DFT results

1. Mo4SSeTe6 (P3m1), +1.6% (0001) biaxial strain, out-of-plane dimension fixed: rev-vdW-DF2 energy difference ΔE with respect to the unstrained lattice 5.969 meV atom⁻¹, average in-plane stress (tensile positive) 2.550 GPa
2. beta-Si3N4 (P63/m), (11-20) in-plane biaxial strain of +3%: PBEsol (remark: doubtful) energy difference ΔE with respect to the unstrained lattice 26.29 meV atom⁻¹
3. zinc-blende AlAs (F-43m), -3% biaxial strain in the (001) plane: GFN1-xTB (tight binding) energy difference ΔE with respect to the unstrained lattice 10.44 meV atom⁻¹, average in-plane stress (tensile positive) -2.708 GPa
4. ordered In0.75Ga0.25Te (I422), uniaxial strain ∥ [001]: -1.6%: MACE-MPA-0 (machine-learned potential) energy difference ΔE with respect to the unstrained lattice 1.221 meV atom⁻¹, tension-positive uniaxial stress -0.756 GPa
5. ordered Zr0.5Ti0.5O2 (Pc), (010) in-plane biaxial strain of -1.2%: LDA energy difference ΔE with respect to the unstrained lattice 3.246 meV atom⁻¹, average in-plane stress (tensile positive) -3.988 GPa
6. NaFeO2 (C2/m), +2% uniaxial strain along [001]: PET-OMat-S (machine-learned potential) (remark: doubtful) energy difference ΔE with respect to the unstrained lattice 2.007 meV atom⁻¹, tension-positive uniaxial stress 2.892 GPa
7. CsKHfF6 (P3m1), (0001) in-plane biaxial strain of +2.4%: PBE energy difference ΔE with respect to the unstrained lattice 2.981 meV atom⁻¹, average in-plane stress (tensile positive) 0.987 GPa
8. MgPbO2 (P4/nmm), uniaxial strain ∥ [001]: +0.8%: PET-OMAD-S (machine-learned potential) energy difference ΔE with respect to the unstrained lattice 0.113 meV atom⁻¹, tension-positive uniaxial stress 0.212 GPa
9. Ga6AlN3As4 (R3m), (0001) in-plane biaxial strain of -1%: PBEsol energy difference ΔE with respect to the unstrained lattice 2.012 meV atom⁻¹, average in-plane stress (tensile positive) -1.827 GPa
10. ordered Sn0.75Si0.25O2 (P2), uniaxial strain ∥ [100]: +3%: PET-OMat-S (machine-learned potential) energy difference ΔE with respect to the unstrained lattice 5.618 meV atom⁻¹, tension-positive uniaxial stress 5.542 GPa
11. CsCl-type LiAg (Pm-3m), -1% uniaxial strain along [110]: PET-OMat-S (machine-learned potential) energy difference ΔE with respect to the unstrained lattice 0.136 meV atom⁻¹, tension-positive uniaxial stress -0.232 GPa
12. monoclinic WO3 (P21/c), +1.6% biaxial strain in the (001) plane, other dimensions held: PET-OMat-S (machine-learned potential) (remark: doubtful) energy difference ΔE with respect to the unstrained lattice 9.844 meV atom⁻¹, average in-plane stress (tensile positive) 5.964 GPa
13. Si2GeO6 (C222), (001) in-plane biaxial strain of -1.6%: PBEsol energy difference ΔE with respect to the unstrained lattice 2.892 meV atom⁻¹, average in-plane stress (tensile positive) -1.835 GPa
14. NiAs-type TiS, uniaxial strain ∥ [11-20]: +3%: vdW-DF-C09 energy difference ΔE with respect to the unstrained lattice 6.091 meV atom⁻¹, tension-positive uniaxial stress 4.523 GPa
15. Mg2SnSiAs4 (I-4), -3% (110) biaxial strain, out-of-plane dimension fixed: PET-OMAD-S (machine-learned potential) energy difference ΔE with respect to the unstrained lattice 18.39 meV atom⁻¹, average in-plane stress (tensile positive) -4.096 GPa
16. BaSrTi2O6 (Fm-3m), uniaxial strain ∥ [110]: -1%: PBE energy difference ΔE with respect to the unstrained lattice 1.121 meV atom⁻¹, tension-positive uniaxial stress -2.770 GPa
17. Pt6ZnSn (P4/mmm), uniaxial strain ∥ [001]: -2.4%: PET-OMat-S (machine-learned potential) energy difference ΔE with respect to the unstrained lattice 2.707 meV atom⁻¹, tension-positive uniaxial stress -2.236 GPa
18. C, isolated sheet, uniaxially strained in-plane by +1%, normal to a shortest lattice vector: PBEsol energy difference ΔE with respect to the unstrained lattice 2.719 meV atom⁻¹, σ_2D (uniaxial, tensile positive) 3.369 N/m
19. ordered MoS1.5Se0.5 (R3m), -3% (0001) biaxial strain, out-of-plane dimension fixed: MACE-MPA-0+D3(BJ) (machine-learned potential) energy difference ΔE with respect to the unstrained lattice 38.37 meV atom⁻¹, average in-plane stress (tensile positive) -12.23 GPa
20. w-BN (P63mc), -0.8% biaxial strain in the (10-10) plane: non-SCC DFTB (tight binding) energy difference ΔE with respect to the unstrained lattice 1.896 meV atom⁻¹, average in-plane stress (tensile positive) -6.096 GPa
21. ordered CoSi0.25Ge0.75 (R3), +2% (0001) biaxial strain, out-of-plane dimension fixed: PBEsol energy difference ΔE with respect to the unstrained lattice 12.39 meV atom⁻¹, average in-plane stress (tensile positive) 8.245 GPa
22. In3PAs2 (P3m1), +3% (0001) biaxial strain, out-of-plane dimension fixed: GFN1-xTB (tight binding) energy difference ΔE with respect to the unstrained lattice 18.63 meV atom⁻¹, average in-plane stress (tensile positive) 3.380 GPa
23. Au4Zn (R-3m), (0001) in-plane biaxial strain of -2.4%: MACE-MPA-0 (machine-learned potential) energy difference ΔE with respect to the unstrained lattice 8.019 meV atom⁻¹, average in-plane stress (tensile positive) -3.238 GPa
24. MgZnTi2O6 (R3), (0001) in-plane biaxial strain of +1%: PET-MAD-S 1.6 (machine-learned potential) energy difference ΔE with respect to the unstrained lattice 2.531 meV atom⁻¹, average in-plane stress (tensile positive) 3.915 GPa
25. fluorite-type NiSi2, uniaxial strain ∥ [001]: +3%: PET-MAD-S 1.6 (machine-learned potential) energy difference ΔE with respect to the unstrained lattice 6.119 meV atom⁻¹, tension-positive uniaxial stress 4.891 GPa
26. WMoS3Se (P3m1), (0001) in-plane biaxial strain of -3%: GFN1-xTB (tight binding) (remark: doubtful: it relaxed to a cell whose proportions differ from the given one's by over 8%) energy difference ΔE with respect to the unstrained lattice 21.44 meV atom⁻¹, average in-plane stress (tensile positive) -6.822 GPa
27. ordered InSb0.6As0.4 (I-4m2), (001) in-plane biaxial strain of -1.5%: vdW-DF2 (remark: doubtful) energy difference ΔE with respect to the unstrained lattice 2.414 meV atom⁻¹
28. VAu4 (I4/m), (110) in-plane biaxial strain of +2.4%: PBE (remark: doubtful) energy difference ΔE with respect to the unstrained lattice 8.882 meV atom⁻¹
29. InGaAl2P4 (Pm), [001]–[100] shear strain: +2.25%: LDA energy difference ΔE with respect to the unstrained lattice 1.181 meV atom⁻¹, shear stress 0.798 GPa
30. TiSiO4 (Cmmm), (001) in-plane biaxial strain of -2%: rigid-ion Morse (force field) energy difference ΔE with respect to the unstrained lattice 11.20 meV atom⁻¹, average in-plane stress (tensile positive) -9.940 GPa
31. Ga8P3As2Sb3 (Pm), (100) in-plane biaxial strain of +2.4%: LDA energy difference ΔE with respect to the unstrained lattice 12.07 meV atom⁻¹, average in-plane stress (tensile positive) 3.301 GPa
32. YLuO3 (P3m1), uniaxial strain ∥ [0001]: +2.4%, transverse dimensions constant: AM05 energy difference ΔE with respect to the unstrained lattice 3.922 meV atom⁻¹, tension-positive uniaxial stress 4.242 GPa